Computed values

r²SCAN on HSE06 geometries predicts that the O$_{\mathrm{N}}$-O$_{\mathrm{i}}$ complex in beta-trisilicon tetranitride (charge 0, spin 1/2, on the N site with 3 Si at a mean 1.73 Å, about Cs symmetry, nucleus: N with 3 Si at 1.74 Å, 2.63 Å from the atom with the most spin) has a ¹⁴N nuclear quadrupole coupling constant of -2.60 MHz and an integrated spin magnetization in the atom's Voronoi volume of 0.016 electrons.
PBE0-D3(BJ)/SMD//B3LYP-D4 with 12 explicit outer waters gives the complexation equilibrium [Sn(H$_{2}$O)$_{5}$]²⁺ + C$_{2}$H$_{6}$O$_{7}$P$_{2}$²⁻ ⇌ [Sn(C$_{2}$H$_{6}$O$_{7}$P$_{2}$)(H$_{2}$O)$_{2}$] + 3 H$_{2}$O in water (ligand, in any protonation state: 1-hydroxyethane-1,1-diphosphonate) (remark: the same calculation in ωB97M-V/SMD missed its lab check; the method's mean absolute error on like measurements is 2.2 log units) a log10 of the stability constant at 25 °C of 6.1.
r²SCAN-D4//ωB97X-D3(BJ) predicts that the gas-phase dissociative ionization e⁻ + GeCpCl3 → GeCpCl2⁺ + Cl + 2 e⁻ (remark: not checked against measurements) has a thermochemical threshold at 0 K of 10.92 eV.
DFT (r2SCAN) predicts that silicon-on-titanium-site plus titanium monovacancy pair in pentatitanium trisilicide (Ti$_{5}$Si$_{3}$) [No. 193] (remark: this method missed its lab check on diffusion in compounds; uses lower magnetic states in which it wasn't relaxed) has an effective defect formation energy in the stoichiometric compound at 300 °C of 6.13 eV.
RPBE//rev-vdW-DF2 gives the elementary step C5H6* → C5H5* + H* on the Co/Si-terminated (110) surface of CoSi$_{2}$ an activation energy from the adsorbed reactant of 1.11 eV and an energy of the activated complex relative to the reactant in the gas phase of 0.70 eV.
ωB97M-V/SMD//B3LYP-D4 with no outer waters gives [Mg(C$_{6}$H$_{5}$O$_{7}$)(H$_{2}$O)$_{3}$]⁻(aq) (octahedral, singlet, ligand bound by 1 alcohol OH and 2 carboxyl O, protonated at coordinated alcohol O; ligand, in any protonation state: citrate) a minimum Wiberg bond order between Mg and a carboxyl O of the ligand of 0.10, a maximum bond order (Wiberg) between Mg and a coordinated carboxyl O of 0.11, a Wiberg bond order from Mg to the ligand's alcohol OH of 0.08 and a Mg–OH2 Wiberg bond index of 0.09.
B2GP-PLYP-D3(BJ)//ωB97X-D3(BJ) gives the gas-phase dissociative electron attachment e⁻ + Ir(acac)(chd) → Ir(acac)⁻ + chd (acac: acetylacetonato, chd: 1,3-cyclohexadiene) (remark: not checked against measurements; a ground state's spin is unsure) a thermochemical threshold at 0 K of 3.98 eV.
r²SCAN+rVV10 predicts that the band of the Si-O stretch of OH bonded to Si (mixed with the motion of the slab's own bonds; 3 modes per cell) at the reacting site before the step O-H* + Si(nPr)(OMe)3 → O-Si(nPr)(OMe)2* + MeOH on a-SiO$_{2}$ terminated by OH at an areal density of 4.1 nm⁻² (1.5 nm² cell) (remark: such values missed their lab check in r2SCAN+rVV10; one small patch, and a learned potential made the glass; less sure, as it couples to atoms that were held) has an intensity-weighted harmonic frequency ΣI_iω_i/ΣI_i of 953 cm⁻¹ and a harmonic vibrational frequency upon H-to-D isotopic substitution of 945 cm⁻¹.
a collision-limit estimate on r²SCAN-D4//PBE0-D3(BJ) predicts that the gas-phase reaction TaCl4(OiPr) → TaCl4 + OiPr (remark: not checked against measurements) has a log₁₀ of the upper-bound high-pressure-limit rate coefficient in s⁻¹ at 200 °C of -23.8, a log₁₀ of the upper-bound high-pressure-limit rate coefficient in s⁻¹ at 300 °C of -16.2 and a log₁₀ of the upper-bound high-pressure-limit rate coefficient in s⁻¹ at 400 °C of -10.9.
optB88-vdW//rev-vdW-DF2 gives the reaction AlH(Cp)* → AlH* + (Cp)* on Al-terminated Al3Ti(110) (remark: this method puts whole depositions too far uphill) a reaction energy with each species adsorbed separately of 0.38 eV.
r²SCAN+rVV10 gives the etch step (*Si)3SiCl + H2O(g) → (*Si)2SiCl(OH) + *SiH (H2O breaking the Si-Si back bond) on Si(111) with a monolayer of H (one on each outermost Si atom) (1.15 nm² cell) a Si-O distance at the transition state (a bond that the reaction forms) of 1.77 Å, a Si-H distance at the transition state (a bond that the reaction forms) of 1.74 Å, an oxygen–hydrogen separation in the transition state for the bond that breaks of 1.20 Å, a scissile Si–Si bond length in the transition-state geometry of 3.00 Å and a TS imaginary frequency (lower bound) of 1022 cm⁻¹.
r²SCAN+rVV10 gives a freestanding HfO$_{2}$ membrane with (111) faces and 10 cation layers, derived from the monoclinic P21/c polymorph (bare) (remark: not checked against measurements) a cation-plane spacing d(1–2), numbered from the outermost plane, mean of top and bottom of 2.803 Å, a cation-plane spacing d(2–3), numbered from the outermost plane, mean of top and bottom of 2.814 Å, a cation-plane spacing d(3–4), numbered from the outermost plane, mean of top and bottom of 2.812 Å, a cation-plane spacing d(4–5), numbered from the outermost plane, mean of top and bottom of 2.810 Å and a cation-plane spacing d(5–6), numbered from the outermost plane, mean of top and bottom of 2.810 Å.
hybrid DFT (HSE06) predicts that C40 tantalum disilicide [No. 180] (remark: not checked against measurements) has a ρ₀λ product along a (constant mean free path approximation) of 19.2 ×10⁻¹⁶ Ω m², a product of bulk resistivity and electron mean free path for current along c, with constant mean free path of 20.7 ×10⁻¹⁶ Ω m² and an orientation-averaged ρ₀λ figure of merit in the constant-mean-free-path approximation of 19.7 ×10⁻¹⁶ Ω m².
hybrid DFT (HSE06) predicts that a near-interface oxygen vacancy at Al$_{2}$O$_{3}$/4H-SiC(0001) (3.4 Å into the amorphous Al2O3 from interface 1, the Si face, (0001), of 4H-SiC against Al2O3, at a site bonded to 3 Al, Fermi level at the VBM of 4H-SiC, against O2 molecules) (remark: one site in one model; includes a wider rearrangement of the stack; not converged with the cell's size; a lower structure may be missing; not checked against measurements) has a formation energy of the +2 charge state of 2.46 eV.
scalar-relativistic r²SCAN predicts that the V + As system (two neutral atoms in free space) (lowest electronic state found, spin-unrestricted) has an excess of α over β electrons at an interatomic distance of 0.6 Å of 0.00, an excess of α over β electrons at an interatomic distance of 0.7 Å of 0.00, an excess of α over β electrons at an interatomic distance of 0.8 Å of 0.00, an excess of α over β electrons at an interatomic distance of 0.9 Å of 0.00, an excess of α over β electrons at an interatomic distance of 1 Å of 2 and an excess of α over β electrons at an interatomic distance of 1.1 Å of 4.
harmonic transition-state theory on r²SCAN+rVV10//rev-vdW-DF2 predicts that CCHCHCHCHC* → CHCHCHC* + CHC* on Si-terminated Mo$_{3}$Si(110) (remark: the same calculation in rev-vdW-DF2 missed its lab check on barriers) has a decadic logarithm of the forward rate coefficient in s⁻¹ at 200 °C of -1.4, a decadic logarithm of the forward rate coefficient in s⁻¹ at 300 °C of 1.4, a decadic logarithm of the forward rate coefficient in s⁻¹ at 400 °C of 3.3 and a lg(k$_{rev}$/s⁻¹) at 300 °C, site-normalised, unit coverages of 2.4.